First-principles data

Compound & Symmetry & Method & Result \\
\hline
Mg2ZrPt3 & P-3m1 & DFT-r2SCAN & average volume per atom 17 Å³ per atom \\
TiV3Mn4 & Pmmm & DFT-r2SCAN & enthalpy of formation -0.2 eV per atom \\